Calculated properties

When wurtzite GaN with Sc on 25% of the cation sites ((0001) film at -1% biaxial strain, one quasi-random Ga36Sc12N48 cell, single domain) is calculated with GGA-PBEsol (remark: not checked against measurements), the elastic constant C11 is 296 GPa, the elastic constant C12 is 145 GPa, the elastic constant C13 is 120 GPa, the elastic constant C33 is 278 GPa and the elastic constant C44 is 72 GPa.
When the F interstitial (Fᵢ) in monoclinic HfO₂ [P2₁/c] (charge -1, atom: F with 3 Hf at 2.14 to 2.46 Å and 6 O at 2.25 to 2.58 Å, part of the defect) is calculated with r²SCAN, the Bader charge of F (ground state) is -0.79 e.
We ran PBE0-D3(BJ) on gaseous [Ga(NHtBu)3]2 and found that its shortest Ga-N distance (centre to ligand) is 1.849 Å, its longest Ga-N distance (centre to ligand) is 2.029 Å, its intrinsic atomic orbital charge on the central Ga is 0.88 e, its Bader charge on the central Ga is 1.73 e and its distance between the two central atoms is 2.970 Å.
When an N atom (bonded to 3 C, and to Mo of the surface; one of 2 alike) of intact adsorbed 1,3-dimethylimidazol-2-ylidene on clean Mo(110) surface (coverage 0.89 per nm²) is calculated with r2SCAN+rVV10, the shortest bond length N-C is 1.45 Å, the longest bond length N-C is 1.46 Å, the bond length N-Mo (to the surface) is 2.11 Å and the height above the adsorbate-free surface's top heavy atom is 2.1 Å.
We ran GGA-PBEsol on the Cl interstitial (Clᵢ) in Ni₂Si [Pnma] (remark: not checked against measurements) and found that its formation energy relative to that of Cl's most stable site (extreme Ni-rich limit, where a native defect costs no energy) is 3.67 eV, its formation energy relative to that of Cl's most stable site (extreme Si-rich limit, where a native defect costs no energy) is 2.21 eV and its formation energy relative to that of Cl's most stable site (chemical potentials midway between their two extremes) is 2.58 eV.
We ran RPBE ΔSCF on r2SCAN+rVV10 geometries on a surface Ir atom (bonded to 9 Ir, and to 2 C of the adsorbate; 0.2 Å above the adsorbate-free surface's top heavy atom) beside intact adsorbed acetylacetone (enol) on bare Ir(111) (coverage 0.98 per nm²) (remark: its lab check passed, but had no case like this) and found that its core-level Ir 4f7/2 binding energy (from the Fermi level, calibrated to one measured line) is 60.67 eV and its core-level Ir 4f7/2 binding-energy shift (relative to the substrate's own line) is -0.14 eV.
We ran LAK on r2SCAN geometries on an O atom (bonded to 3 In and 1 Zn; 3.09 Å from the defect) at interstitial H (charge -1; as H on metal; nearest metals Zn at 1.8 Å, In at 2.0 Å, In at 2.1 Å, Zn at 3.2 Å and In at 3.3 Å) in amorphous In-Ga-Zn oxide (In:Ga:Zn = 10:1:1) (remark: such values missed their lab check; a learned potential made the glass; usually not the lowest form at this charge) and found that its quadrupole coupling C_Q of ¹⁷O is -1.28 MHz.
When gaseous TiCl4(thf) (thf: tetrahydrofuran) is calculated with PBE0-D3(BJ), the shortest Ti-Cl distance (centre to ligand) is 2.194 Å, the longest Ti-Cl distance (centre to ligand) is 2.218 Å, the Ti-O distance (centre to ligand) is 2.215 Å, the intrinsic atomic orbital charge on the central Ti is 1.22 e and the Bader charge on the central Ti is 2.13 e.
When an O atom (neighbours Ga at 1.89 Å (which has 5 O), Zn at 1.97 Å (4 O), In at 2.04 Å (5 O)) in amorphous InGaZnO4 of low density (4.75 g/cm³) (defect-free, quenched sample 7) is calculated with r²SCAN (remark: not checked against measurements; a learned potential made the glass), the initial-state O 1s binding-energy shift (relative to its element's mean in the defect-free film) is -0.33 eV.
When the recoil ejection of CuF from the surface of surface obtained by adding 4.6 F atoms per nm² to bare Cu(111) (kick along the outward normal to the group CuF as a whole with ligands that it shared with its neighbours, which has 9 Cu-Cu and 2 F-Cu bonds to the surface and whose Cu lies 1.45 Å below the highest atom, 0.66 nm² cell at 0 K) is calculated with PBEsol on r2SCAN geometries (remark: the same calculation in r2SCAN missed its lab check on differences between elements' cohesive energies), the frozen-atom removal energy (to take neutral CuF far away with every atom frozen) is 5.30 eV.
We ran r2SCAN + a Boltzmann size-effect model on CrB-type BV (averaged over orientations, single crystal with fully diffuse surfaces) (remark: not checked against measurements; its bulk resistivity comes from a calculation that missed its lab check) and found that its square-wire resistivity at 295 K (5 nm wide) is 37.9 μΩ cm, its square-wire resistivity at 295 K (10 nm wide) is 24.1 μΩ cm, its square-wire resistivity at 295 K (20 nm wide) is 17.0 μΩ cm and its square-wire resistivity at 295 K (50 nm wide) is 12.8 μΩ cm.
We ran HSE06 on r2SCAN geometries on an H atom (of a hydroxyl; nearest O at 0.982 and 1.79 Å; its O has In at 2.13 Å (which has 6 O), In at 2.13 Å (5 O)) at interstitial H (charge +1; as a hydroxyl; nearest metals Ga at 2.4 Å, In at 2.7 Å, In at 2.8 Å, Ga at 3.1 Å and Ga at 3.3 Å) in amorphous indium gallium oxide with an atomic In:Ga ratio of 1:1 (remark: such values missed their lab check, which had only other elements; a learned potential made the glass) and found that its quadrupole coupling C_Q of ²H is 0.239 MHz and its field-gradient asymmetry η is 0.07.
When brookite (TiO₂)_8 containing 6 substitutional Ge at Ti positions (one quasi-random cell, stress-free, space group Pc) is calculated with r2SCAN+rVV10 (remark: not checked against measurements; the brookite cell's phonons weren't tested), the mean bond length of Ge is 1.891 Å, the effective coordination number of Ge is 6, the mean bond length of Ti is 1.940 Å and the effective coordination number of Ti is 5.9.
When an O atom (bonded to 4 Zn at 1.95 to 2.04 Å) in amorphous gallium zinc oxide with an atomic Ga:Zn ratio of 1:5 (defect-free, quenched sample 2) is calculated with LAK on r2SCAN geometries (remark: such values missed their lab check; a learned potential made the glass), the quadrupole coupling C_Q of ¹⁷O is 2.59 MHz.
We ran r2SCAN+rVV10 on the reaction O-HfCl3* + OH → O-HfCl2(OH)* + Cl (ligand's substitution by a radical; following O-H* + HfCl4 → O-HfCl3* + HCl; the grafted Hf is bonded to one O and one OH of the surface) on SiO₂(101) surface (α-cristobalite) bearing 4.9 OH/nm² as single silanols (1.63 nm² cell) (remark: the saddle may be that of another motion) and found that its zero-point correction to the transition-state energy (relative to the separated reactants) is 0.10 eV.
We ran r2SCAN-D4//PBE0-D3(BJ) on the gas-phase reaction Ga(NEt2)3 → GaH(NEt2)2 + EtN=CHMe (remark: not checked against measurements) and found that its reaction enthalpy at 298 K is 89.9 kJ/mol.